Computed values

Compound	Symmetry	Theory	Result
Ta2IrAu	No. 123	DFT-r2SCAN	electrons per atom (filled shells, Ta 5d) 4.0; band centre from the Fermi level (filled shells, Ta 5d) -2.64 eV; electrons per atom (filled shells, Ir 5d) 7.8; band centre from the Fermi level (filled shells, Ir 5d) -3.58 eV; electrons per atom (filled shells, Au 5d) 9.5; band centre from the Fermi level (filled shells, Au 5d) -5.50 eV
HfTiMoAl	P4mm	DFT-r2SCAN	plasma frequency 4.15 eV; rms Fermi velocity 4.64 ×10⁵ m/s; resistivity times mean free path 13.7 ×10⁻¹⁶ Ω m²; lowest plasma frequency 3.36 eV; highest plasma frequency 4.50 eV; resistivity times mean free path along best axis 11.7 ×10⁻¹⁶ Ω m²